First-principles data

RbUTiTe5 [Pmma] / r2SCAN+rVV10 / formation energy: -0.98 eV/atom
hexagonal Sn2Nb [P6222] / r²SCAN / nearest neighbours (Nb–Sn): 2.92 Å